Simulation summary

Bi2SbS [#166] was studied in r2SCAN (remark: doubtful), where its density of states within about 0.2 eV of the Fermi level equals 0.579 states/eV per atom and its mean Fermi velocity equals 8.887 10⁵ m/s.
Cs2KVBr6 [#225] (lattice fixed to that of Cs2KVCl6) was studied in r2SCAN (remark: doubtful: the average over energy may be far from the value at the Fermi level itself, and can even change the other way), where its density of states within about 0.2 eV of the Fermi level equals 0.720 states/eV per atom.
NiSi2P3 [#44] (uniaxial strain ∥ [001]: +3%) was studied in vdW-DF-C09, where its density of states within about 0.2 eV of the Fermi level equals 0.214 states/eV per atom.
IrPdGe [P4/nmm] was studied in LDA, where its density of states within about 0.2 eV of the Fermi level equals 0.665 states/eV per atom.